RPBE gives an O vacancy near the interface of SiO2 on the polar faces of 4H-SiC (5.2 Å into the amorphous SiO2 from interface 1, the Si face, (0001), of 4H-SiC against SiO2, total charge 0, reaction: Si-Si + NH3 → Si-NH2 + H-Si) (remark: one path at one site in one model; an end point may not be fully relaxed; not checked against measurements) a ΔEFS vs. neutral site + NH3(g) of -0.21 eV.